compound  system  theory  remark  core-level O 1s binding-energy shift (relative to O bonded to H and C in gaseous iPrOH, after adding the adsorbate-free surface's work function) [eV]  initial-state part of the O 1s shift (relative to O bonded to H and C in gaseous iPrOH, after adding the adsorbate-free surface's work function) [eV]  final-state (screening) part of the O 1s shift (relative to O bonded to H and C in gaseous iPrOH, after adding the adsorbate-free surface's work function) [eV]
clean (001) face of TiSi2 in the C54 structure  O atom (bonded to H and C, and to Ti of the surface) of intact adsorbed iPrOH, coverage 0.64 per nm²  r2SCAN ΔSCF on r2SCAN+rVV10 geometries  not checked against measurements; the thin slab distorts; the surface is metastable, as it has a lower form  -0.62  2.18  -2.80